| formula | space group | system | method | remark | result |
|---|---|---|---|---|---|
| NaNbS2 | P-6m2 | -3% biaxial strain in the (0001) plane | GGA-PBEsol | - | electron effective mass 0.45 electron masses |
| Cs3BiO4 | Imm2 | - | r²SCAN | - | volume 27.8 Å³ per atom |
| Ni$_5$Fe$_2$V | #139 | - | GGA-PBEsol | doubtful | density 8.761 g/cm³; mean distance to the nearest neighbour 2.458 Å; lattice constant a 4.917 Å; lattice constant c 7.152 Å; mean distance from the V site to its 12 nearest neighbours 2.482 Å |
| Ba3CaGe2O9 | P-3m1 | on the lattice of Ba3CaSn2O9 | BEEF-vdW | - | density of states within about 0.4 eV of the Fermi level 0.771 states/eV per atom |
| Cu8Ti3 | C2/m | - | EAM (force field) | - | volume 13.6 Å³ per atom |
| WTiZr$_2$Si$_4$ | #6 | - | MACE-MPA-0 (machine-learned potential) | - | volume 16.0 Å³ per atom |
| Cu$_2$Cd$_2$PAs | #187 | - | r²SCAN | - | reflectance at 589 nm 46.24 %; refractive index at 589 nm 3.318; extinction coefficient at 589 nm 2.458; refractive index at 193 nm 1.103; extinction coefficient at 193 nm 2.162 |
| SeO2 | Aea2 | - | rev-vdW-DF2 | - | calculated band gap 1.24 eV |